{"compound": "zincblende cadmium sulfide", "method": "r2SCAN, Reuss's bound at 300 K", "B_R (300 K, r2SCAN) [GPa]": 59.4, "experimental value": "CdS (P63mc): bulk modulus 61.5 GPa"}
{"compound": "YNbO8Se2", "space_group": "P21/c", "method": "Boltzmann equation in r2SCAN", "relative coherence contribution to the lattice thermal conductivity at 300 K (BTE, r2SCAN) [%]": 42.48, "ratio of κ_L in the most conductive direction to that in the least conductive at 300 K (Boltzmann transport, r²SCAN)": 1.62, "minimum principal component of κ_ph(300 K) from the BTE at the r²SCAN level [W/(m·K)]": 0.73, "⟨Γ/ω⟩ (phonon BTE, r2SCAN, 300 K) [%]": 4.71}
{"compound": "Cr3(P2O7)2", "space_group": "P-1", "method": "r2SCAN+U", "remark": "the magnetic order is undecided", "largest local moment [μ_B]": 3.05, "net magnetization [T]": 0.10, "ferromagnetic stabilization energy relative to the lowest competing magnetic order [meV per magnetic atom]": -2}
{"compound": "sillenite TiBi12O20", "method": "DFT (r2SCAN)", "m*_DOS,e [mₑ]": 1.54, "hole density-of-states effective mass [mₑ]": 2.80, "smallest vertical gap to the next band up among states near the conduction band edge [eV]": 0.00, "minimum directional electron effective mass [mₑ]": 0.72, "maximum directional electron effective mass [mₑ]": 0.72, "magnitude of the exchange splitting of the conduction band edge [eV]": 0.00}
{"compound": "InGeTe3", "space_group": "R-3", "method": "hybrid DFT (HSE06)", "calculated band-gap energy [eV]": 0.96}
{"compound": "W2SiB2", "space_group": "P4/mbm", "method": "DFT (r2SCAN)", "ρ [g/cm3]": 13.23, "cohesive energy [eV/atom]": 6.74, "N(E_F) [per eV per atom]": 0.18}
{"compound": "Tc2Ge", "space_group": "I4/mmm", "method": "DFT (r2SCAN)", "shear modulus [GPa]": 101, "elastic modulus (E) [GPa]": 269}
{"compound": "Bi3In3La2", "space_group": "Pmmm", "method": "r2SCAN+rVV10", "ρ [g/cm3]": 8.98, "decomposition energy ΔE_d (compound minus competing phases) [meV/atom]": 24, "cohesive energy [eV/atom]": 3.64, "N(E_F) [per eV per atom]": 0.45}
{"compound": "AgMgGaSe3", "space_group": "Cm", "method": "G0W0@r2SCAN", "G0W0 Fermi surface complexity factor for holes": 4.5, "single-shot GW effective mass of holes in the lightest direction [mₑ]": 0.31, "G₀W₀ quasiparticle hole mass in the direction of largest mass [mₑ]": 11.63, "assured hole Fermi-surface complexity factor N_v*K* at the G₀W₀ level": 3.7, "assured hole density-of-states effective mass (G0W0) [mₑ]": 1.90}
{"compound": "Nd3PS2", "space_group": "Immm", "method": "DFT (r2SCAN)", "E_form [eV/atom]": -2.19}
{"compound": "W2Sr2N5", "space_group": "C2/m", "method": "DFT (r2SCAN)", "ρ [g/cm3]": 7.27, "decomposition energy ΔE_d (compound minus competing phases) [meV/atom]": 48, "cohesive energy [eV/atom]": 5.75, "N(E_F) [per eV per atom]": 0.13}
{"compound": "CdBeSi2As4", "space_group": "I-4", "method": "Boltzmann equation in r2SCAN", "relative coherence contribution to the lattice thermal conductivity at 300 K (BTE, r2SCAN) [%]": 0.34, "ratio of κ_L in the most conductive direction to that in the least conductive at 300 K (Boltzmann transport, r²SCAN)": 1.24, "minimum principal component of κ_ph(300 K) from the BTE at the r²SCAN level [W/(m·K)]": 14.43, "⟨Γ/ω⟩ (phonon BTE, r2SCAN, 300 K) [%]": 0.51, "isotropic average of the lattice thermal conductivity tensor at 300 K (Boltzmann transport, r2SCAN meta-GGA) [W/(m·K)]": 16.74, "isotropically averaged lattice contribution to the thermal conductivity for a crystallite size of 20 nm at 300 K (DFT, r2SCAN) [W/(m·K)]": 3}
{"compound": "Pb3Al2La2", "space_group": "C2/m", "method": "DFT (r2SCAN)", "total magnetic moment per atom [μB/atom]": 0.00}
{"compound": "Ga2Hg5Te8", "space_group": "I-4m2", "method": "r2SCAN+rVV10", "ρ [g/cm3]": 7.24, "decomposition energy ΔE_d (compound minus competing phases) [meV/atom]": 5, "cohesive energy [eV/atom]": 2.23, "experimental value": "Ga2Hg5Te8 (sphalerite type, F-43m): density 7.3305 g/cm³ (X-ray density)"}
{"compound": "chalcopyrite CdSiAs2", "space_group": "I-42d", "system": "temperature: 300, mass of: Cd, mass: 24.3", "method": "Boltzmann equation in r2SCAN, with Cd's mass set to 24.3", "relative coherence contribution to the lattice thermal conductivity at 300 K (BTE, r2SCAN, one element's mass changed) [%]": 0.67, "relative weight of four-phonon processes in the scattering of heat-conducting phonons at 300 K after changing the mass of one atomic species (r2SCAN Boltzmann transport) [%]": 15.2, "phonon MFP at 50% κ_L accumulation at 300 K from the r2SCAN BTE with the atomic mass of one element modified [nm]": 201.1, "lattice thermal conductivity along the a axis at 300 K from the Boltzmann transport equation in r2SCAN with the atomic mass of one element changed [W/(m·K)]": 17.36, "phonon thermal conductivity along the b axis at T = 300 K from r²SCAN Boltzmann transport calculations with the mass of one atomic species modified [W/(m·K)]": 17.36, "r²SCAN Boltzmann transport lattice thermal conductivity κ_lat along c at 300 K with an artificial mass for one element [W/(m·K)]": 15.19}
{"compound": "AlAu2Y", "space_group": "P63/mmc", "method": "DFT (r2SCAN)", "E_form [eV/atom]": -0.82}